First-principles data

LaNi$_{2}$Ge$_{2}$ (I4/mmm) / PBEsol / enthalpy of formation: -0.73 eV atom⁻¹
rock-salt strontium selenide, uniaxial [001] strain of +2.4%, laterally clamped / PBEsol / lowest q = 0 optical phonon frequency ν$_{opt}$ (minus sign if imaginary): 112.3 cm⁻¹ / mean high-frequency relative permittivity: 5.344 / static refractive index n(0) averaged over directions: 2.312 / optical birefringence (extraordinary minus ordinary): -0.011; vs observed: unstrained SrSe (Fm-3m): refractive index = 2.22 (at 589 nm); unstrained SrSe (rock-salt, Fm-3m): electronic permittivity = 4.8